DFT results

Task: estimate the a mean-field microkinetic model on RPBE//rev-vdW-DF2 (worse than guessing on published processes) result for thermal ALD of Rh on Rh(111) from Rh(acac)3, then O2 (doses: 10 Pa for 2 s then 100 Pa for 10 s, with 5 s purges, acac: acetylacetonate) (remark: this model missed its lab check; the model has no sink for the precursor's carbon, so any that stays limits growth; no growth of Rh, with solid RhO2 favoured; that may be false, as this functional puts deposition too far uphill).
Answer: net per-cycle Rh growth at 100 °C 0.00 atoms/nm², net per-cycle Rh growth at 200 °C 0.00 atoms/nm² and net per-cycle Rh growth at 300 °C 0.00 atoms/nm²